Calculated properties

Calculations on In3P2As (I-4m2) with SCAN+rVV10 yield a computed energy gap of 0.6 eV.

With optB88-vdW, we obtain for Mg3SnSeTe3 (Pmm2) a computed smallest direct gap of 1.557 eV.

Calculations on Zr2N (R-3m) with PBEsol yield an electronic density of states near the Fermi level (within about 0.2 eV) of 0.680 states/eV per atom, an average v_F of 4.012 10⁵ m/s, an isotropically averaged Drude plasma energy of 4.632 eV, an ω_p (basal plane) of 4.550 eV, an unscreened plasma frequency along c of 4.792 eV and a direction-averaged ρλ of 10.41 10⁻¹⁶ Ω m².

With HLE17, we obtain for GaCd2NaSe4 (I-4) an effective mass of electrons of 0.21 mₑ.

Calculations on WMoRuNi (Pmm2) with MACE-MPA-0 (machine-learned potential) yield a V/N of 14 Å³ per atom.

Calculations on BeZnSn2Sb3P (P1) with r2SCAN yield a density ρ of 5.362 g cm⁻³, a nearest-neighbor distance averaged over all atoms of 2.418 Å, an a-axis length of 6.020 Å, a b-axis length of 6.028 Å, a unit cell dimension c of 7.367 Å and a mean bond length between the Sn site and its 4 nearest neighbours of 2.758 Å.

With HSE06, we obtain for YCrSi (P4/nmm) (remark: not the ground state; doubtful) a computed energy gap of 0.0 eV.

With PET-OMAD-S (machine-learned potential), we obtain for ScTe (scandium monotelluride) (P4/nmm) a ΔE relative to the NiAs-type structure of 31.95 meV per atom.